Computed values

Q: What does DFT-r2SCAN give for Hf$_{3}$Ti$_{4}$Bi$_{2}$ in C2/m, #12?
A: The E$_{form}$ is -0.08 eV per atom.